Simulation summary

According to r2SCAN+rVV10, the (112) surface plane of Rb3TlAs2 (Ibam, no. 72) has a γ_surf of 0.36 J m⁻². According to r2SCAN meta-GGA, the (010) surface plane of TaSbO5 (P-1, no. 2) has a γ_surf of 1.24 J m⁻². According to DFT (PBE), the (10-11) surface of IrB (P63/mmc) has a γ_surf of 1.84 J m⁻². According to r2SCAN+rVV10, the (211) surface plane of half-Heusler NaZnAs has a γ_surf of 0.54 J m⁻². According to r2SCAN meta-GGA, the (110) surface plane of PrNiSi (I4_1md, no. 109) (spin-paired calculation) has a γ_surf of 1.32 J m⁻². At the r2SCAN meta-GGA level, the (100) surface plane of MgAuAs (F-43m, no. 216) shows a γ_surf of 0.63 J m⁻². According to r2SCAN meta-GGA, the (001) surface plane of CsPt2Ge2 (I4/mmm, no. 139) (a different cut) has a γ_surf of 0.50 J m⁻². At the r2SCAN+rVV10 level, the (001) surface of CrB-type YbSi (Cmcm) shows a γ_surf of 1.24 J m⁻². According to r2SCAN meta-GGA, the (0001) surface plane of Zr3Nb2Ga4 (P6_3/mcm, no. 193) has a γ_surf of 2.08 J m⁻². At the r2SCAN+rVV10 level, the (110) surface of LiNiIn2 (Fm-3m) (no spin) shows a γ_surf of 0.95 J m⁻². At the r2SCAN+rVV10 level, the (131) surface of BaThBi4 (Cmcm) shows a γ_surf of 0.59 J m⁻². According to r2SCAN+rVV10, the (0001) surface plane of SrMo2N3 (R3m, no. 160) (a different cut) has a γ_surf of 3.21 J m⁻². According to r2SCAN meta-GGA, the (001) surface plane of TiPtAu (P4/nmm, no. 129) has a γ_surf of 1.69 J m⁻². At the r2SCAN meta-GGA level, the (010) surface plane of CsAu4Sn2 (Fmm2, no. 42) (a different cut) shows a γ_surf of 0.37 J m⁻². At the r2SCAN meta-GGA level, the (10-10) surface plane of hexagonal close-packed aluminium shows a γ_surf of 0.86 J m⁻². In the lab, Al (Fm-3m) shows a mean surface energy of 1.08 J/m² (polycrystal). According to r2SCAN meta-GGA, the (010) surface plane of Rh2Si (Pnma, no. 62) has a γ_surf of 2.19 J m⁻².